Simulation summary

DFT-PBEsol predicts that tetragonal MgCdTe2 (space group P-4m2, tetragonal) (remark: doubtful: the differences between the cells may be largely numerical noise or rounding) has a lowest optical phonon frequency at Γ (imaginary shown as negative) of 39.28 cm^-1.